hexagonal CdS, temperature: 300, mass of: Cd, mass: 65.4 / Boltzmann equation in r2SCAN, with Cd's mass set to 65.4 / r2SCAN Boltzmann-transport lattice thermal conductivity κ_lat at 300 K, averaged over x, y and z, with the mass of one element artificially changed 15.68 W/m-K / maximum directional κL at 300 K from the r2SCAN phonon Boltzmann transport equation with one element's mass modified 16.82 W/m-K / lowest directional κL at 300 K (r2SCAN, phonon BTE, mass of one element altered) 15.11 W/m-K / κL,max/κL,min at 300 K (r²SCAN, BTE, mass of one element modified) 1.11 / isotopically pure average lattice thermal conductivity at 300 K (r2SCAN, BTE, one element's mass changed) 16.24 W/m-K / average phonon linewidth-to-frequency ratio at 300 K from the r2SCAN Boltzmann transport equation with the mass of one element modified 1.68 %
GeS2 (R-3m, rhombohedral), temperature: 300, mass of: Ge, mass: 118.7 / Boltzmann equation in r2SCAN+rVV10, with Ge's mass set to 118.7 / r2SCAN Boltzmann-transport lattice thermal conductivity κ_lat at 300 K, averaged over x, y and z, with the mass of one element artificially changed 7.18 W/m-K / isotopically pure average lattice thermal conductivity at 300 K (r2SCAN, BTE, one element's mass changed) 7.32 W/m-K / average phonon linewidth-to-frequency ratio at 300 K from the r2SCAN Boltzmann transport equation with the mass of one element modified 2.87 % / off-diagonal share of the phonon thermal conductivity at 300 K from r2SCAN Boltzmann transport with one atomic species assigned a different mass 2.09 % / relative weight of four-phonon processes in the scattering of heat-conducting phonons at 300 K after changing the mass of one atomic species (r2SCAN Boltzmann transport) 4.2 % / phonon MFP at 50% κL accumulation at 300 K from the r2SCAN BTE with the atomic mass of one element modified 52.6 nm
chalcopyrite CuGaTe2, temperature: 300, mass of: Ga, mass: 27.0 / Boltzmann equation in r2SCAN, with Ga's mass set to 27 / r2SCAN Boltzmann-transport lattice thermal conductivity κ_lat at 300 K, averaged over x, y and z, with the mass of one element artificially changed 10.84 W/m-K / maximum directional κL at 300 K from the r2SCAN phonon Boltzmann transport equation with one element's mass modified 11.06 W/m-K / lowest directional κL at 300 K (r2SCAN, phonon BTE, mass of one element altered) 10.40 W/m-K / κL,max/κL,min at 300 K (r²SCAN, BTE, mass of one element modified) 1.06 / isotopically pure average lattice thermal conductivity at 300 K (r2SCAN, BTE, one element's mass changed) 11.19 W/m-K / average phonon linewidth-to-frequency ratio at 300 K from the r2SCAN Boltzmann transport equation with the mass of one element modified 0.96 %
Sc3GaO6 (R-3, rhombohedral), temperature: 300, mass of: Ga, mass: 45.0 / Boltzmann equation in r2SCAN, with Ga's mass set to 45 / r2SCAN Boltzmann-transport lattice thermal conductivity κ_lat at 300 K, averaged over x, y and z, with the mass of one element artificially changed 14.12 W/m-K / maximum directional κL at 300 K from the r2SCAN phonon Boltzmann transport equation with one element's mass modified 14.56 W/m-K / lowest directional κL at 300 K (r2SCAN, phonon BTE, mass of one element altered) 13.25 W/m-K / κL,max/κL,min at 300 K (r²SCAN, BTE, mass of one element modified) 1.10 / isotopically pure average lattice thermal conductivity at 300 K (r2SCAN, BTE, one element's mass changed) 14.14 W/m-K / average phonon linewidth-to-frequency ratio at 300 K from the r2SCAN Boltzmann transport equation with the mass of one element modified 1.43 %
chalcopyrite AgAlTe2, temperature: 300, mass of: Ag, mass: 6.9 / Boltzmann equation in r2SCAN, with Ag's mass set to 6.9 / r2SCAN Boltzmann-transport lattice thermal conductivity κ_lat at 300 K, averaged over x, y and z, with the mass of one element artificially changed 4.24 W/m-K / maximum directional κL at 300 K from the r2SCAN phonon Boltzmann transport equation with one element's mass modified 4.34 W/m-K / lowest directional κL at 300 K (r2SCAN, phonon BTE, mass of one element altered) 4.03 W/m-K / κL,max/κL,min at 300 K (r²SCAN, BTE, mass of one element modified) 1.08 / isotopically pure average lattice thermal conductivity at 300 K (r2SCAN, BTE, one element's mass changed) 4.33 W/m-K / average phonon linewidth-to-frequency ratio at 300 K from the r2SCAN Boltzmann transport equation with the mass of one element modified 3.21 %
Cu2ZnSiSe2S2 (C2, monoclinic), temperature: 300, mass of: S, mass: 79.0 / Boltzmann equation in r2SCAN, with S's mass set to 79 / r2SCAN Boltzmann-transport lattice thermal conductivity κ_lat at 300 K, averaged over x, y and z, with the mass of one element artificially changed 5.47 W/m-K / maximum directional κL at 300 K from the r2SCAN phonon Boltzmann transport equation with one element's mass modified 5.62 W/m-K / lowest directional κL at 300 K (r2SCAN, phonon BTE, mass of one element altered) 5.29 W/m-K / κL,max/κL,min at 300 K (r²SCAN, BTE, mass of one element modified) 1.06 / isotopically pure average lattice thermal conductivity at 300 K (r2SCAN, BTE, one element's mass changed) 5.52 W/m-K / average phonon linewidth-to-frequency ratio at 300 K from the r2SCAN Boltzmann transport equation with the mass of one element modified 2.15 %
Al2SiSe (I-42d), temperature: 300, mass of: Si, mass: 72.6 / Boltzmann equation in r2SCAN, with Si's mass set to 72.6 / r2SCAN Boltzmann-transport lattice thermal conductivity κ_lat at 300 K, averaged over x, y and z, with the mass of one element artificially changed 24.30 W/m-K / maximum directional κL at 300 K from the r2SCAN phonon Boltzmann transport equation with one element's mass modified 24.72 W/m-K / lowest directional κL at 300 K (r2SCAN, phonon BTE, mass of one element altered) 23.48 W/m-K / κL,max/κL,min at 300 K (r²SCAN, BTE, mass of one element modified) 1.05 / isotopically pure average lattice thermal conductivity at 300 K (r2SCAN, BTE, one element's mass changed) 25.38 W/m-K / average phonon linewidth-to-frequency ratio at 300 K from the r2SCAN Boltzmann transport equation with the mass of one element modified 0.73 %
MgZnTeS (R3m, rhombohedral), temperature: 300, mass of: S, mass: 79.0 / Boltzmann equation in r2SCAN+rVV10, with S's mass set to 79 / r2SCAN Boltzmann-transport lattice thermal conductivity κ_lat at 300 K, averaged over x, y and z, with the mass of one element artificially changed 15.89 W/m-K / maximum directional κL at 300 K from the r2SCAN phonon Boltzmann transport equation with one element's mass modified 17.49 W/m-K / lowest directional κL at 300 K (r2SCAN, phonon BTE, mass of one element altered) 12.68 W/m-K / κL,max/κL,min at 300 K (r²SCAN, BTE, mass of one element modified) 1.38 / isotopically pure average lattice thermal conductivity at 300 K (r2SCAN, BTE, one element's mass changed) 16.56 W/m-K / average phonon linewidth-to-frequency ratio at 300 K from the r2SCAN Boltzmann transport equation with the mass of one element modified 0.87 %
sulvanite Cu3NbTe4 (P-43m), temperature: 300, mass of: Te, mass: 32.1 / Boltzmann equation in r2SCAN, with Te's mass set to 32.1 / r2SCAN Boltzmann-transport lattice thermal conductivity κ_lat at 300 K, averaged over x, y and z, with the mass of one element artificially changed 9.45 W/m-K / maximum directional κL at 300 K from the r2SCAN phonon Boltzmann transport equation with one element's mass modified 9.45 W/m-K / lowest directional κL at 300 K (r2SCAN, phonon BTE, mass of one element altered) 9.45 W/m-K / κL,max/κL,min at 300 K (r²SCAN, BTE, mass of one element modified) 1.00 / isotopically pure average lattice thermal conductivity at 300 K (r2SCAN, BTE, one element's mass changed) 9.64 W/m-K / average phonon linewidth-to-frequency ratio at 300 K from the r2SCAN Boltzmann transport equation with the mass of one element modified 1.80 %
LaSiH (Cmcm, orthorhombic), temperature: 300, mass of: Si, mass: 72.6 / Boltzmann equation in r2SCAN, with Si's mass set to 72.6 (remark: without scattering by electrons; metallic, and in good metals electrons carry most of the heat; the lattice part leaves out scattering by electrons, so may be too high) / r2SCAN Boltzmann-transport lattice thermal conductivity κ_lat at 300 K, averaged over x, y and z, with the mass of one element artificially changed 15.39 W/m-K / maximum directional κL at 300 K from the r2SCAN phonon Boltzmann transport equation with one element's mass modified 21.23 W/m-K / lowest directional κL at 300 K (r2SCAN, phonon BTE, mass of one element altered) 9.86 W/m-K / κL,max/κL,min at 300 K (r²SCAN, BTE, mass of one element modified) 2.15 / isotopically pure average lattice thermal conductivity at 300 K (r2SCAN, BTE, one element's mass changed) 15.68 W/m-K / r2SCAN phonon thermal conductivity in the a direction at 300 K from Boltzmann transport theory with one element's mass artificially altered 15.08 W/m-K
GaGeO3 (P-31m, trigonal), temperature: 300, mass of: Ga, mass: 114.8 / Boltzmann equation in r2SCAN, with Ga's mass set to 114.8 / r2SCAN Boltzmann-transport lattice thermal conductivity κ_lat at 300 K, averaged over x, y and z, with the mass of one element artificially changed 30.14 W/m-K / maximum directional κL at 300 K from the r2SCAN phonon Boltzmann transport equation with one element's mass modified 36.01 W/m-K / lowest directional κL at 300 K (r2SCAN, phonon BTE, mass of one element altered) 18.41 W/m-K / κL,max/κL,min at 300 K (r²SCAN, BTE, mass of one element modified) 1.96 / isotopically pure average lattice thermal conductivity at 300 K (r2SCAN, BTE, one element's mass changed) 30.80 W/m-K / average phonon linewidth-to-frequency ratio at 300 K from the r2SCAN Boltzmann transport equation with the mass of one element modified 0.92 %
stannite Cu2CdSiTe4 (I-42m, tetragonal), temperature: 300, mass of: Cd, mass: 65.4 / Boltzmann equation in r2SCAN, with Cd's mass set to 65.4 / r2SCAN Boltzmann-transport lattice thermal conductivity κ_lat at 300 K, averaged over x, y and z, with the mass of one element artificially changed 5.53 W/m-K / maximum directional κL at 300 K from the r2SCAN phonon Boltzmann transport equation with one element's mass modified 6.03 W/m-K / lowest directional κL at 300 K (r2SCAN, phonon BTE, mass of one element altered) 4.51 W/m-K / κL,max/κL,min at 300 K (r²SCAN, BTE, mass of one element modified) 1.34 / isotopically pure average lattice thermal conductivity at 300 K (r2SCAN, BTE, one element's mass changed) 5.61 W/m-K / average phonon linewidth-to-frequency ratio at 300 K from the r2SCAN Boltzmann transport equation with the mass of one element modified 1.37 %
Cu2HgSiTe2Se2 (Fmm2, orthorhombic), temperature: 300, mass of: Hg, mass: 65.0 / Boltzmann equation in r2SCAN+rVV10, with Hg's mass set to 65 / r2SCAN Boltzmann-transport lattice thermal conductivity κ_lat at 300 K, averaged over x, y and z, with the mass of one element artificially changed 1.14 W/m-K / maximum directional κL at 300 K from the r2SCAN phonon Boltzmann transport equation with one element's mass modified 1.37 W/m-K / lowest directional κL at 300 K (r2SCAN, phonon BTE, mass of one element altered) 0.86 W/m-K / κL,max/κL,min at 300 K (r²SCAN, BTE, mass of one element modified) 1.59 / isotopically pure average lattice thermal conductivity at 300 K (r2SCAN, BTE, one element's mass changed) 1.15 W/m-K / average phonon linewidth-to-frequency ratio at 300 K from the r2SCAN Boltzmann transport equation with the mass of one element modified 4.88 %
La3NTe3 (Pnma, orthorhombic), temperature: 300, mass of: Te, mass: 32.1 / Boltzmann equation in r2SCAN, with Te's mass set to 32.1 / r2SCAN Boltzmann-transport lattice thermal conductivity κ_lat at 300 K, averaged over x, y and z, with the mass of one element artificially changed 1.33 W/m-K / maximum directional κL at 300 K from the r2SCAN phonon Boltzmann transport equation with one element's mass modified 2.04 W/m-K / lowest directional κL at 300 K (r2SCAN, phonon BTE, mass of one element altered) 0.96 W/m-K / κL,max/κL,min at 300 K (r²SCAN, BTE, mass of one element modified) 2.12 / isotopically pure average lattice thermal conductivity at 300 K (r2SCAN, BTE, one element's mass changed) 1.33 W/m-K / average phonon linewidth-to-frequency ratio at 300 K from the r2SCAN Boltzmann transport equation with the mass of one element modified 3.44 %
pyrochlore Y2Mn2O7, temperature: 300, mass of: Y, mass: 175.0 / Boltzmann equation in r2SCAN, with Y's mass set to 175 (remark: without scattering by spins) / r2SCAN Boltzmann-transport lattice thermal conductivity κ_lat at 300 K, averaged over x, y and z, with the mass of one element artificially changed 5.60 W/m-K / maximum directional κL at 300 K from the r2SCAN phonon Boltzmann transport equation with one element's mass modified 5.60 W/m-K / lowest directional κL at 300 K (r2SCAN, phonon BTE, mass of one element altered) 5.60 W/m-K / κL,max/κL,min at 300 K (r²SCAN, BTE, mass of one element modified) 1.00 / isotopically pure average lattice thermal conductivity at 300 K (r2SCAN, BTE, one element's mass changed) 5.61 W/m-K / r2SCAN phonon thermal conductivity in the a direction at 300 K from Boltzmann transport theory with one element's mass artificially altered 5.60 W/m-K
chalcopyrite MgSiAs2, temperature: 300, mass of: Mg, mass: 112.4 / Boltzmann equation in r2SCAN, with Mg's mass set to 112.4 / r2SCAN Boltzmann-transport lattice thermal conductivity κ_lat at 300 K, averaged over x, y and z, with the mass of one element artificially changed 10.38 W/m-K / maximum directional κL at 300 K from the r2SCAN phonon Boltzmann transport equation with one element's mass modified 10.76 W/m-K / lowest directional κL at 300 K (r2SCAN, phonon BTE, mass of one element altered) 9.61 W/m-K / κL,max/κL,min at 300 K (r²SCAN, BTE, mass of one element modified) 1.12 / isotopically pure average lattice thermal conductivity at 300 K (r2SCAN, BTE, one element's mass changed) 10.84 W/m-K / average phonon linewidth-to-frequency ratio at 300 K from the r2SCAN Boltzmann transport equation with the mass of one element modified 0.72 %
matlockite-type BaClF, temperature: 300, mass of: Cl, mass: 79.9 / Boltzmann equation in r2SCAN, with Cl's mass set to 79.9 / r2SCAN Boltzmann-transport lattice thermal conductivity κ_lat at 300 K, averaged over x, y and z, with the mass of one element artificially changed 2.88 W/m-K / maximum directional κL at 300 K from the r2SCAN phonon Boltzmann transport equation with one element's mass modified 3.15 W/m-K / lowest directional κL at 300 K (r2SCAN, phonon BTE, mass of one element altered) 2.33 W/m-K / κL,max/κL,min at 300 K (r²SCAN, BTE, mass of one element modified) 1.35 / isotopically pure average lattice thermal conductivity at 300 K (r2SCAN, BTE, one element's mass changed) 2.93 W/m-K / average phonon linewidth-to-frequency ratio at 300 K from the r2SCAN Boltzmann transport equation with the mass of one element modified 2.16 %
La2Pd2O5 (P42/m), temperature: 300, mass of: O, mass: 40.0 / Boltzmann equation in r2SCAN, with O's mass set to 40 / r2SCAN Boltzmann-transport lattice thermal conductivity κ_lat at 300 K, averaged over x, y and z, with the mass of one element artificially changed 6.45 W/m-K / maximum directional κL at 300 K from the r2SCAN phonon Boltzmann transport equation with one element's mass modified 7.92 W/m-K / lowest directional κL at 300 K (r2SCAN, phonon BTE, mass of one element altered) 5.72 W/m-K / κL,max/κL,min at 300 K (r²SCAN, BTE, mass of one element modified) 1.38 / isotopically pure average lattice thermal conductivity at 300 K (r2SCAN, BTE, one element's mass changed) 6.52 W/m-K / average phonon linewidth-to-frequency ratio at 300 K from the r2SCAN Boltzmann transport equation with the mass of one element modified 0.96 %
SrSiTeO6 (P312, trigonal), temperature: 300, mass of: Sr, mass: 40.1 / Boltzmann equation in r2SCAN, with Sr's mass set to 40.1 / r2SCAN Boltzmann-transport lattice thermal conductivity κ_lat at 300 K, averaged over x, y and z, with the mass of one element artificially changed 12.44 W/m-K / maximum directional κL at 300 K from the r2SCAN phonon Boltzmann transport equation with one element's mass modified 15.65 W/m-K / lowest directional κL at 300 K (r2SCAN, phonon BTE, mass of one element altered) 6.03 W/m-K / κL,max/κL,min at 300 K (r²SCAN, BTE, mass of one element modified) 2.60 / isotopically pure average lattice thermal conductivity at 300 K (r2SCAN, BTE, one element's mass changed) 12.62 W/m-K / average phonon linewidth-to-frequency ratio at 300 K from the r2SCAN Boltzmann transport equation with the mass of one element modified 0.99 %
SrGa(BO3)F2 (P-62c, hexagonal), temperature: 300, mass of: Ga, mass: 27.0 / Boltzmann equation in r2SCAN, with Ga's mass set to 27 / r2SCAN Boltzmann-transport lattice thermal conductivity κ_lat at 300 K, averaged over x, y and z, with the mass of one element artificially changed 1.52 W/m-K / maximum directional κL at 300 K from the r2SCAN phonon Boltzmann transport equation with one element's mass modified 1.54 W/m-K / lowest directional κL at 300 K (r2SCAN, phonon BTE, mass of one element altered) 1.49 W/m-K / κL,max/κL,min at 300 K (r²SCAN, BTE, mass of one element modified) 1.03 / isotopically pure average lattice thermal conductivity at 300 K (r2SCAN, BTE, one element's mass changed) 1.56 W/m-K / average phonon linewidth-to-frequency ratio at 300 K from the r2SCAN Boltzmann transport equation with the mass of one element modified 6.80 %
zircon-type ScVO4 (I41/amd), temperature: 300, mass of: Sc, mass: 209.0 / Boltzmann equation in r2SCAN, with Sc's mass set to 209 / r2SCAN Boltzmann-transport lattice thermal conductivity κ_lat at 300 K, averaged over x, y and z, with the mass of one element artificially changed 2.69 W/m-K / maximum directional κL at 300 K from the r2SCAN phonon Boltzmann transport equation with one element's mass modified 2.89 W/m-K / lowest directional κL at 300 K (r2SCAN, phonon BTE, mass of one element altered) 2.59 W/m-K / κL,max/κL,min at 300 K (r²SCAN, BTE, mass of one element modified) 1.11 / isotopically pure average lattice thermal conductivity at 300 K (r2SCAN, BTE, one element's mass changed) 2.69 W/m-K / average phonon linewidth-to-frequency ratio at 300 K from the r2SCAN Boltzmann transport equation with the mass of one element modified 4.18 %
Cu2CdSiSe2S2 (C2, monoclinic), temperature: 300, mass of: Cd, mass: 65.4 / Boltzmann equation in r2SCAN, with Cd's mass set to 65.4 / r2SCAN Boltzmann-transport lattice thermal conductivity κ_lat at 300 K, averaged over x, y and z, with the mass of one element artificially changed 3.41 W/m-K / maximum directional κL at 300 K from the r2SCAN phonon Boltzmann transport equation with one element's mass modified 3.66 W/m-K / lowest directional κL at 300 K (r2SCAN, phonon BTE, mass of one element altered) 3.10 W/m-K / κL,max/κL,min at 300 K (r²SCAN, BTE, mass of one element modified) 1.18 / isotopically pure average lattice thermal conductivity at 300 K (r2SCAN, BTE, one element's mass changed) 3.44 W/m-K / average phonon linewidth-to-frequency ratio at 300 K from the r2SCAN Boltzmann transport equation with the mass of one element modified 3.22 %
HgGa4Sb4Te (R3m, rhombohedral), temperature: 300, grain: 20, mass of: Hg, mass: 69.7 / Boltzmann equation in r2SCAN, with Hg's mass set to 69.7 / r2SCAN Boltzmann-transport lattice thermal conductivity κ_lat at 300 K, averaged over x, y and z, with the mass of one element artificially changed 4.53 W/m-K / maximum directional κL at 300 K from the r2SCAN phonon Boltzmann transport equation with one element's mass modified 5.62 W/m-K / lowest directional κL at 300 K (r2SCAN, phonon BTE, mass of one element altered) 2.36 W/m-K / κL,max/κL,min at 300 K (r²SCAN, BTE, mass of one element modified) 2.37 / isotopically pure average lattice thermal conductivity at 300 K (r2SCAN, BTE, one element's mass changed) 4.59 W/m-K / average phonon linewidth-to-frequency ratio at 300 K from the r2SCAN Boltzmann transport equation with the mass of one element modified 1.78 %
Al2CS (I-42d, tetragonal), temperature: 300, grain: 20, mass of: Al, mass: 69.7 / Boltzmann equation in r2SCAN, with Al's mass set to 69.7 / r2SCAN Boltzmann-transport lattice thermal conductivity κ_lat at 300 K, averaged over x, y and z, with the mass of one element artificially changed 34.29 W/m-K / maximum directional κL at 300 K from the r2SCAN phonon Boltzmann transport equation with one element's mass modified 39.53 W/m-K / lowest directional κL at 300 K (r2SCAN, phonon BTE, mass of one element altered) 31.67 W/m-K / κL,max/κL,min at 300 K (r²SCAN, BTE, mass of one element modified) 1.25 / isotopically pure average lattice thermal conductivity at 300 K (r2SCAN, BTE, one element's mass changed) 34.55 W/m-K / average phonon linewidth-to-frequency ratio at 300 K from the r2SCAN Boltzmann transport equation with the mass of one element modified 0.39 %